CsLiO₃Sn (P2₁/m) by r²SCAN → electron effective mass for density of states calculations 0.43 mₑ, electron effective density of states (Nc) at room temperature 7e+18 per cm³, energy of the next conduction band above the lowest one 1.61 eV, hole eff. mass 3.8 mₑ, effective hole mass for density of states calculations 8.5 mₑ, Nv at room temperature 6.2e+20 per cm³